Crystal; Symmetry; Case; Functional; Remark; Result
cubic strontium titanate; Pm-3m; molybdenum at the strontium position; r²SCAN; -; "distance from the Mo atom to its nearest neighbour, O (charge +1) 2.01 Å; displacement of the Mo atom from the lattice site (charge +1) 0.89 Å"
H_i in a-In-Si-O (In:Si = 5:1); -; EF at the CBM, referenced to ½H2; HSE06 (relaxed in HSE06); "a learned potential made the glass; not checked against measurements"; "standard deviation over samples of the formation energy at the most stable site (charge +1) 0.16 eV; standard deviation over samples of the formation energy at the most stable site (charge -1, counting only the hydride at -1) 0.34 eV"
the gas-phase protolysis RhCl(PF3)2 + H2O2 → Rh(OOH)(PF3)2 + HCl; -; -; collision-limit rate theory on PBE0-D3(BJ)//ωB97X-D3(BJ); "the same calculation in ωB97M-V missed its lab check on rates; no saddle was found, and the real rate may be far lower"; "log10 of an upper bound on the rate constant in cm³ molecule⁻¹ s⁻¹ (100 °C, high-pressure limit) -14.9; log10 of an upper bound on the rate constant in cm³ molecule⁻¹ s⁻¹ (200 °C, high-pressure limit) -13.9; log10 of an upper bound on the rate constant in cm³ molecule⁻¹ s⁻¹ (300 °C, high-pressure limit) -13.3; log10 of an upper bound on the rate constant in cm³ molecule⁻¹ s⁻¹ (400 °C, high-pressure limit) -12.8"
amorphous InGaZnO4 with 6.9 OH/nm²; -; "band of the bend of OH bonded to Ga (mixed with the bend of OH bonded to two Zn; one mode per cell) at the reacting site before the step O-AlCl2* + H2O → O-AlCl(OH)* + HCl (earlier: AlCl3 monomer binds at O-H and loses Cl as HCl), cell area 1.2 nm²"; rev-vdW-DF2; "not checked against measurements; one small patch, and a learned potential made the glass"; infrared intensity (per cell, field normal to the surface) 0.1 km/mol
C2H6/wz-ZnO(10-10) (clean); -; 0.75 intact molecules per nm²; HSE06-D3//r²SCAN+rVV10; -; adsorption energy (negative if bound) -0.44 eV
initially bare Nb(110), after adsorbing 6.5 Br per nm²; -; removal of one surface atom as NbBr3(g), 0.92 nm² cell; RPBE//r²SCAN+rVV10; "not checked against measurements; an upper bound"; removal energy (at the easiest site found, with any ligands taken from the surface) 6.21 eV
gas-phase oxidative addition of H2S to RhCl(CO)2 to form RhH(SH)Cl(CO)2; -; -; ωB97X-D3(BJ); -; "S-H distance (broken bond, in the product) 2.80 Å; S-H Mayer bond order (broken bond, in the product) 0.04; Rh-S distance (new bond in the product) 2.27 Å; Rh-S Mayer bond order (new bond in the product) 1.04; Rh-H distance (new bond in the product) 1.50 Å; Rh-H Mayer bond order (new bond in the product) 0.91"
the gas-phase abstraction Si(CH3)3(N(CH3)2) + Cl → Si(CH3)3(N(CH2)(CH3)) + HCl; -; -; ωB97X-D3(BJ); -; "C-H distance (reacting bond in the first reactant) 1.10 Å; C-H Mayer bond order (reacting bond in the first reactant) 0.96; Hirshfeld charge on the C at the reaction site in the first reactant -0.07 e"
amorphous mixed oxide of indium, gallium and zinc in the atomic proportions 2:3:1; -; "O atom (bonded to 2 In and 1 Ga; 3.18 Å from the defect) at interstitial H (charge +1; as a hydroxyl; nearest metals Ga at 2.5 Å, In at 2.6 Å, In at 2.6 Å, In at 2.8 Å and Zn at 3.2 Å)"; r²SCAN; "not checked against measurements; a learned potential made the glass; includes a lasting rearrangement of the glass; without the cell's charged background, about 0.2 eV higher per unit of positive charge; with the core hole its sign may differ"; "initial-state O 1s binding-energy shift (relative to its element's mean in the defect-free film) -0.14 eV; initial-state O 1s binding-energy shift (relative to the same atom without the defect) 0.05 eV"
Ga-Zn-O in the amorphous phase (Ga:Zn at. ratio 1:5); -; "Zn atom (bonded to 4 O; 3.19 Å from the defect) at interstitial H (charge -1; as H on metal; nearest metals Zn at 1.7 Å, Zn at 1.7 Å, Ga at 2.9 Å, Zn at 3.2 Å and Zn at 3.2 Å)"; LAK on r²SCAN geometries; "such values missed their lab check; a learned potential made the glass; usually not the lowest form at this charge"; quadrupole coupling C_Q of ⁶⁷Zn 22.7 MHz
the Σ9 (11 11 -1)/(-1-11)[1-10] asymmetric tilt grain boundary in fcc Cu; -; -; r²SCAN; not checked against measurements; "work of separation to the crystal's plain, relaxed faces 2.51 J/m²; work of cleaving the perfect crystal on the boundary's planes 3.40 J/m²"
AlH3(N(CH3)3) adsorbed on Al-terminated γ-TiAl(110) precovered with 19.0 Ti per nm²; -; surface cell area 1.37 nm²; rev-vdW-DF2; "the surface itself rearranges; a bond is so stretched that an adsorbate may be little more than its pieces; the layer rearranges into a lower form than its reference; an adsorbed state may be short-lived; it may split as it lands"; "shortest bond from adsorbate Al to surface Ti 2.76 Å; shortest bond from adsorbate H to surface Ti 1.91 Å; Al-N bond length within the adsorbate 2.13 Å; longest C-N bond length within the adsorbate 1.49 Å; longest Al-H bond length within the adsorbate 1.91 Å"
bilayer heterojunction with a HfS2 top layer and a polar CuBiP2S6 bottom layer; -; polar dipole away from HfS2 → toward HfS2, √3×√3 on 1×1 rotated 30°, polar layer strained; HSE06 on r²SCAN+rVV10 geometries; not checked against measurements; "change in the valence band offset (HfS2's edge minus the polar layer's) -0.370 eV; change in the conduction band offset (HfS2's edge minus the polar layer's) -0.390 eV; change in the mean electrostatic potential at HfS2's atoms relative to the polar layer's 0.375 V"
cleavage of the Si–C bond in Si(OH)3-CH3, a molecular model of low-k organosilicate glass, by the OH⁻ ion in water; -; 2 added explicit waters, c(etchant) = 1 mol/L, along the associative path; DLPNO-CCSD(T)/CBS//B3LYP-D4 plus ωB97M-V/SMD solvation; this method missed its lab check; "Gibbs energy of the reactant complex relative to the separated reactants (25 °C) -9.6 kJ/mol; Gibbs energy of the first transition state relative to the separated reactants (Si-O forms, 25 °C) 40.2 kJ/mol; Gibbs energy of the intermediate relative to the separated reactants (adduct, 25 °C) 23.9 kJ/mol; Gibbs energy of the second transition state relative to the separated reactants (Si-C breaks and H transfer, 25 °C) 113.8 kJ/mol; Gibbs energy of the product complex relative to the separated reactants (25 °C) -102.3 kJ/mol"
amorphous In-Ga-Zn oxide (In:Ga:Zn = 1:2:1); -; metal atom (of those within 4 Å) whose 1s level changes most at interstitial H (charge +1); LAK ΔSCF on r²SCAN geometries; "not checked against measurements; a learned potential made the glass; without the cell's charged background, about 0.2 eV higher per unit of positive charge; some sites include a lasting rearrangement of the glass"; "core-level Ga 2p binding-energy shift (relative to its element's mean in the defect-free film, mean over 9 sites where that is Ga) 0.20 eV; core-level Ga 2p binding-energy shift (relative to its element's mean in the defect-free film, lowest of 9 sites where that is Ga) -0.23 eV; core-level Ga 2p binding-energy shift (relative to its element's mean in the defect-free film, highest of 9 sites where that is Ga) 0.86 eV; core-level Ga 2p binding-energy shift (relative to its element's mean in the defect-free film, mean over the 5 sites where it's bonded to 4 O) 0.18 eV; core-level Ga 2p binding-energy shift (relative to its element's mean in the defect-free film, mean over the 4 sites where it's bonded to 5 O) 0.22 eV; core-level In 3d binding-energy shift (relative to its element's mean in the defect-free film, mean over 10 sites where that is In) 0.47 eV"
hafnium carbide (HfC); Fm-3m; one Cl atom captured by the Hf monovacancy; RPBE on rescaled r²SCAN geometries; "not checked against measurements; the lone vacancy reconstructs, with host C displaced off the lattice sites"; "log10 of the vacancies per host atom needed to trap half of the Cl (100 °C) -79.2; log10 of the vacancies per host atom needed to trap half of the Cl (400 °C) -43.4; log10 of the vacancies per host atom needed to trap half of the Cl (800 °C) -26.8"